Q: What does r2SCAN meta-GGA give for an O atom (bonded to 3 Ga; 2.97 Å from the defect) at an O vacancy (charge +2; the missing O was bonded to 1 In and 2 Ga; nearest metals Ga at 2.1 Å, In at 2.3 Å, Ga at 3.1 Å, Ga at 3.5 Å and In at 3.6 Å) in a-In-Ga-O (cation ratio In:Ga = 1:5) (remark: not checked against measurements; a learned potential made the glass; without the cell's charged background, about 0.2 eV higher per unit of positive charge; with the core hole its sign may differ)?
A: The O 1s BE shift (initial state only) vs. mean O BE of the defect-free film is 0.67 eV and the initial-state O 1s core-level shift (CLS) from the same atom's binding energy in the pristine structure is 0.47 eV.

Q: What does r2SCAN meta-GGA give for an O atom (bonded to 2 In and 1 Ga; 2.80 Å from the defect) at an O vacancy holding one H (charge +1; as H on metal; the missing O was bonded to 2 In, 1 Ga and 1 Zn; nearest metals Ga at 1.9 Å, Zn at 2.1 Å, In at 2.3 Å, In at 2.7 Å and In at 3.2 Å) in a-InGaZnO (In:Ga:Zn = 3:2:1) (remark: not checked against measurements; a learned potential made the glass; without the cell's charged background, about 0.2 eV higher per unit of positive charge; with the core hole its sign may differ)?
A: The O 1s BE shift (initial state only) vs. mean O BE of the defect-free film is 0.08 eV and the initial-state O 1s core-level shift (CLS) from the same atom's binding energy in the pristine structure is 0.16 eV.

Q: What does r2SCAN meta-GGA give for an O atom (bonded to 2 In, 1 Ga and 1 Zn; to 1 In, 1 Ga and 1 Zn without the defect; 3.67 Å from the defect) at an O vacancy with one H 3.5 Å away (charge -1; as H on metal; the missing O was bonded to 1 In and 3 Zn; the metals nearest to the vacant site are In at 1.6 Å, In at 1.8 Å, Zn at 2.0 Å, Zn at 3.6 Å and In at 3.9 Å) in amorphous InGaZnO4 (cooled at 270 K/ps) (remark: not checked against measurements; a learned potential made the glass; metals trap two of the electrons, and in HSE06 such forms are almost never as stable as charge +1; includes a lasting rearrangement of the glass; without the cell's charged background, about 0.2 eV higher per unit of positive charge; with the core hole its sign may differ)?
A: The O 1s BE shift (initial state only) vs. mean O BE of the defect-free film is 0.55 eV and the initial-state O 1s core-level shift (CLS) from the same atom's binding energy in the pristine structure is 0.52 eV.

Q: What does r2SCAN meta-GGA give for an O atom (bonded to 3 In and 1 Ga; 3.99 Å from the defect) at an O vacancy (charge +2; the missing O was bonded to 2 In and 2 Ga; nearest metals Ga at 2.3 Å, Ga at 2.3 Å, In at 2.4 Å, In at 2.4 Å and In at 3.6 Å) in a-In-Ga-O (cation ratio In:Ga = 2:1) (remark: not checked against measurements; a learned potential made the glass; without the cell's charged background, about 0.2 eV higher per unit of positive charge; with the core hole its sign may differ)?
A: The O 1s BE shift (initial state only) vs. mean O BE of the defect-free film is 0.68 eV and the initial-state O 1s core-level shift (CLS) from the same atom's binding energy in the pristine structure is 0.61 eV.

Task: estimate the r2SCAN meta-GGA result for an O atom (bonded to 2 In and 1 Zn; 2.90 Å from the defect) at an O vacancy holding one H (charge +1; as H on metal; the missing O was bonded to 2 In and 2 Zn; nearest metals Zn at 1.9 Å, In at 2.2 Å, In at 2.3 Å, Zn at 2.7 Å and In at 3.8 Å) in a-In-Zn-O (cation ratio In:Zn = 5:1) (remark: not checked against measurements; a learned potential made the glass; without the cell's charged background, about 0.2 eV higher per unit of positive charge; with the core hole its sign may differ).
Answer: O 1s BE shift (initial state only) vs. mean O BE of the defect-free film -0.42 eV and initial-state O 1s core-level shift (CLS) from the same atom's binding energy in the pristine structure 0.09 eV

Q: What does r2SCAN meta-GGA give for an O atom (bonded to 1 Ga and 2 Zn; 3.33 Å from the defect) at an O vacancy (charge 0; the missing O was bonded to 2 Ga and 1 Zn; nearest metals Ga at 1.2 Å, Ga at 1.6 Å, Zn at 2.5 Å, Ga at 3.1 Å and Ga at 3.3 Å) in amorphous Ga-Zn oxide (Ga:Zn = 5:1) (remark: not checked against measurements; a learned potential made the glass; with the core hole its sign may differ)?
A: The O 1s BE shift (initial state only) vs. mean O BE of the defect-free film is -0.59 eV and the initial-state O 1s core-level shift (CLS) from the same atom's binding energy in the pristine structure is 0.02 eV.

Task: estimate the r2SCAN meta-GGA result for an O atom (bonded to 3 In and 1 Ga; 2.79 Å from the defect) at an O vacancy with one H 3.4 Å away (charge -1; as H on metal; the missing O was bonded to 2 In, 1 Ga and 1 Zn; the metals nearest to the vacant site are In at 1.5 Å, In at 1.8 Å, In at 2.6 Å, In at 2.8 Å and Ga at 3.4 Å) in a-InGaZnO (In:Ga:Zn = 2:3:1) (remark: not checked against measurements; a learned potential made the glass; metals trap two of the electrons, and in HSE06 such forms are almost never as stable as charge +1; without the cell's charged background, about 0.2 eV higher per unit of positive charge; with the core hole its sign may differ).
Answer: O 1s BE shift (initial state only) vs. mean O BE of the defect-free film 0.46 eV and initial-state O 1s core-level shift (CLS) from the same atom's binding energy in the pristine structure 0.17 eV

Task: estimate the r2SCAN meta-GGA result for an O atom (bonded to 1 Ga and 3 Zn; 2.68 Å from the defect) at an O vacancy holding one H (charge +1; as H on metal; the missing O was bonded to 2 Ga and 1 Zn; nearest metals Ga at 1.6 Å, Ga at 2.0 Å, Zn at 2.5 Å, Zn at 3.1 Å and Zn at 3.3 Å) in amorphous Ga-Zn oxide (Ga:Zn = 1:1) (remark: not checked against measurements; a learned potential made the glass; without the cell's charged background, about 0.2 eV higher per unit of positive charge; with the core hole its sign may differ).
Answer: O 1s BE shift (initial state only) vs. mean O BE of the defect-free film 0.51 eV and initial-state O 1s core-level shift (CLS) from the same atom's binding energy in the pristine structure 0.12 eV

Q: What does r2SCAN meta-GGA give for an O atom (bonded to 3 In; 3.67 Å from the defect) at interstitial H (charge -1; as a hydroxyl; nearest metals In at 2.4 Å, In at 2.5 Å, In at 2.7 Å, In at 2.9 Å and Ga at 3.2 Å) in amorphous In-Ga-Zn oxide (In:Ga:Zn = 10:1:1) (remark: not checked against measurements; a learned potential made the glass; it may ionize in a larger cell; metals trap two of the electrons, and in HSE06 such forms are almost never as stable as charge +1; includes a lasting rearrangement of the glass; without the cell's charged background, about 0.2 eV higher per unit of positive charge; with the core hole its sign may differ)?
A: The O 1s BE shift (initial state only) vs. mean O BE of the defect-free film is -0.31 eV and the initial-state O 1s core-level shift (CLS) from the same atom's binding energy in the pristine structure is -0.41 eV.

Task: estimate the r2SCAN meta-GGA result for an O atom (bonded to 3 Zn; 3.46 Å from the defect) at an O vacancy (charge +2; the missing O was bonded to 1 Ga and 3 Zn; nearest metals Ga at 2.0 Å, Zn at 2.1 Å, Zn at 2.7 Å, Zn at 2.8 Å and Ga at 3.4 Å) in a-InGaZnO (In:Ga:Zn = 1:3:6) (remark: not checked against measurements; a learned potential made the glass; without the cell's charged background, about 0.2 eV higher per unit of positive charge; with the core hole its sign may differ).
Answer: O 1s BE shift (initial state only) vs. mean O BE of the defect-free film -0.84 eV and initial-state O 1s core-level shift (CLS) from the same atom's binding energy in the pristine structure -0.01 eV

Task: estimate the r2SCAN meta-GGA result for an O atom (bonded to 4 Zn; 2.79 Å from the defect) at interstitial H (charge -1; as H on metal; nearest metals Zn at 1.6 Å, Zn at 1.9 Å, Zn at 2.1 Å, Zn at 3.0 Å and Zn at 3.1 Å) in a-In-Zn-O (cation ratio In:Zn = 1:5) (remark: not checked against measurements; a learned potential made the glass; usually not the lowest form at this charge; without the cell's charged background, about 0.2 eV higher per unit of positive charge; with the core hole its sign may differ).
Answer: O 1s BE shift (initial state only) vs. mean O BE of the defect-free film 0.09 eV and initial-state O 1s core-level shift (CLS) from the same atom's binding energy in the pristine structure -0.25 eV

Task: estimate the r2SCAN meta-GGA result for an O atom (neighbours Ga at 1.78 Å (which has 4 O), Zn at 1.91 Å (5 O), Zn at 1.93 Å (3 O); 2.75 Å from the defect) at an O vacancy holding one H (charge -1; as H on metal; the missing O was bonded to 2 Ga and 1 Zn; nearest metals Ga at 1.5 Å, Ga at 1.7 Å, Zn at 2.3 Å, Ga at 3.2 Å and Ga at 3.3 Å) in a-InGaZnO (In:Ga:Zn = 1:3:2) (remark: not checked against measurements; a learned potential made the glass; metals trap two of the electrons, and in HSE06 such forms are almost never as stable as charge +1; without the cell's charged background, about 0.2 eV higher per unit of positive charge; with the core hole its sign may differ).
Answer: O 1s BE shift (initial state only) vs. mean O BE of the defect-free film -0.51 eV and initial-state O 1s core-level shift (CLS) from the same atom's binding energy in the pristine structure -0.28 eV

Task: estimate the r2SCAN meta-GGA result for an O atom (bonded to 1 In and 2 Ga; to 2 In and 2 Ga without the defect; 2.62 Å from the defect) at interstitial H (charge +1; as a hydroxyl; nearest metals Ga at 2.5 Å, In at 2.5 Å, Ga at 2.7 Å, In at 2.7 Å and Ga at 3.0 Å) in a-In-Ga-O (cation ratio In:Ga = 3:1) (remark: not checked against measurements; a learned potential made the glass; includes a lasting rearrangement of the glass; without the cell's charged background, about 0.2 eV higher per unit of positive charge; with the core hole its sign may differ).
Answer: O 1s BE shift (initial state only) vs. mean O BE of the defect-free film -0.45 eV and initial-state O 1s core-level shift (CLS) from the same atom's binding energy in the pristine structure -0.60 eV

Task: estimate the r2SCAN meta-GGA result for an O atom (bonded to 1 Ga and 3 Zn; 3.75 Å from the defect) at interstitial H (charge -1; as a hydroxyl; nearest metals Zn at 2.5 Å, Zn at 2.6 Å, Ga at 2.7 Å, Zn at 2.7 Å and Ga at 2.7 Å) in amorphous Ga-Zn oxide (Ga:Zn = 1:2) (remark: not checked against measurements; a learned potential made the glass; metals trap two of the electrons, and in HSE06 such forms are almost never as stable as charge +1; includes a lasting rearrangement of the glass; without the cell's charged background, about 0.2 eV higher per unit of positive charge; with the core hole its sign may differ).
Answer: O 1s BE shift (initial state only) vs. mean O BE of the defect-free film 0.14 eV and initial-state O 1s core-level shift (CLS) from the same atom's binding energy in the pristine structure -0.16 eV

Task: estimate the r2SCAN meta-GGA result for an O atom (bonded to 3 Ga; 2.72 Å from the defect) at interstitial H (charge -1; as H on metal; nearest metals Ga at 1.6 Å, Zn at 1.8 Å, Zn at 3.0 Å, Ga at 3.4 Å and Ga at 3.4 Å) in a-Ga-Zn-O (cation ratio Ga:Zn = 2:1) (remark: not checked against measurements; a learned potential made the glass; usually not the lowest form at this charge; without the cell's charged background, about 0.2 eV higher per unit of positive charge; with the core hole its sign may differ).
Answer: O 1s BE shift (initial state only) vs. mean O BE of the defect-free film 0.17 eV and initial-state O 1s core-level shift (CLS) from the same atom's binding energy in the pristine structure -0.46 eV

Task: estimate the r2SCAN meta-GGA result for an O atom (bonded to 1 In, 1 Ga and 2 Zn; to 2 In and 2 Zn without the defect; 2.83 Å from the defect) at interstitial H (charge -1; as a hydroxyl; nearest metals In at 2.5 Å, In at 2.6 Å, Zn at 2.6 Å, Zn at 2.7 Å and Zn at 2.7 Å) in a-InGaZnO (In:Ga:Zn = 3:1:2) (remark: not checked against measurements; a learned potential made the glass; metals trap two of the electrons, and in HSE06 such forms are almost never as stable as charge +1; includes a lasting rearrangement of the glass; without the cell's charged background, about 0.2 eV higher per unit of positive charge; with the core hole its sign may differ).
Answer: O 1s BE shift (initial state only) vs. mean O BE of the defect-free film 0.01 eV and initial-state O 1s core-level shift (CLS) from the same atom's binding energy in the pristine structure -0.38 eV